HSE06 ΔSCF on r2SCAN+rVV10 geometries run on clean α-Al2O3(0001) surface, Al atom (bonded to O and 2 C, and to 3 O of the surface) of intact adsorbed AlMe2(OiPr), coverage 0.73 × 10¹⁴ cm⁻² (remark: its lab check passed, but had no case like this; at best metastable, as a reacted form is lower) finished: core-level Al 2p3/2 binding-energy shift (relative to the substrate's own line) = 1.29 eV